Simulation summary

Compound  Case  Theory  Remark  Result
Hf₀.₅Zr₀.₅O₂ (Pca2₁)  (111) film, -2% biaxial strain, Hf₁₆Zr₁₆O₆₄ SQS cell, single domain, axis 1 = long axis, axis 3 ∥ P (fluorite reference)  r2SCAN+rVV10  not checked against measurements  piezoelectric stress coefficient e33 -1.94 C/m2; piezoelectric stress coefficient e31 -1.23 C/m2; piezoelectric stress coefficient e32 -1.75 C/m2; piezoelectric stress coefficient e15 -0.15 C/m2; piezoelectric stress coefficient e24 0.72 C/m2
polar orthorhombic (Pca21) ZrO2 with N on 3.12% of the anion sites and F on 3.12% of the anion sites  stress-free, Zr32O60N2F2 cell, single domain, axis 1 the long one and 3 along the polarization as counted from fluorite  PBEsol  not checked against measurements  piezoelectric stress coefficient e33 -1.25 C/m2; piezoelectric stress coefficient e31 -1.44 C/m2; piezoelectric stress coefficient e32 -1.64 C/m2; piezoelectric stress coefficient e15 -0.26 C/m2; piezoelectric stress coefficient e24 0.70 C/m2
beryllium- and tin-codoped wurtzite AlN, with 8.33% and 8.33% of cation sites occupied, respectively  zero external stress, random alloy modelled by one Al₄₀Be₄Sn₄N₄₈ SQS, no domain walls  PBEsol  not checked against measurements  piezoelectric stress coefficient e33 1.67 C/m2; piezoelectric stress coefficient e31 -0.64 C/m2; piezoelectric stress coefficient e15 -0.34 C/m2; effective thin-film piezoelectric coefficient e31,f -1.18 C/m2
wurtzite GaN with 4.17% Gd on the cation sublattice  zero external stress, random alloy modelled by one Ga₄₆Gd₂N₄₈ SQS, no domain walls  HSE06  not checked against measurements  piezoelectric stress coefficient e33 0.86 C/m2; piezoelectric stress coefficient e31 -0.43 C/m2; piezoelectric stress coefficient e15 -0.31 C/m2; effective thin-film piezoelectric coefficient e31,f -0.67 C/m2